Calculations on Ba2Cu2STeSe [Cm, #8] (+2% biaxial strain in the (001) plane, other dimensions held) with r2SCAN+D3(BJ)-ATM yield a calculated band gap of 1.24 eV.
Calculations on LaAl intermetallic [P63/mmc, #194] (on the lattice of SrAl) with DFT-r2SCAN yield an avg. NN distance rNN of 2.981 Å and a mean bond length between the La site and its 6 nearest neighbours of 3.363 Å.
With GFN1-xTB (tight binding), we obtain for Zr2S (zirconium sulfide) [P63/mmc, #194] (+1.5% uniaxial strain along [0001]) (remark: without LO-TO splitting) a highest phonon wavenumber at q = 0 (without LO–TO splitting) of 149 cm-1.
Calculations on BaNaMg2In2 intermetallic [P-3m1, #164] (on the lattice of BaCaMg2In2) with DFT-PBEsol yield a ρλ product along [001] of 29.44 10⁻¹⁶ Ω m².
Calculations on HfRuSi (hafnium ruthenium silicide) [Pnma, #62] with DFT-PBEsol yield a compression modulus of 209 GPa.
With DFT-HSE06, we obtain for Mg4RhAu intermetallic [P4/mmm, #123] a frequency of the lowest Γ-point optical mode (negative values denote imaginary frequencies) of 52.81 cm-1.
Calculations on Pt2As [I4/mmm] with DFT-HSE06 (remark: doubtful: it includes the strain energy of another functional's geometry) yield a formation enthalpy of -0.30 eV per atom.
With MACE-MPA-0 (machine-learned potential), we obtain for NbNi3Si4 (niobium nickel silicide) [R3, #146] a formation enthalpy of -0.40 eV per atom.